Simulation summary

| crystal | symmetry | system | theory | result |
|---|---|---|---|---|
| Na8SbSe7 | Cm | two widely spaced dopants | GGA-PBEsol | interaction energy of the pair (negative for attraction) -0.473 eV |
| Ga2In5P5As2 | Cm | zinc-on-gallium substitution (next to 4 P), 1 of 6 replaced | r²SCAN | lattice constant a 7.138 Å; lattice constant b 4.119 Å; lattice constant c 23.78 Å; mean distance from the doped site to its 4 nearest neighbours 2.456 Å; change in volume per atom -0.197 % |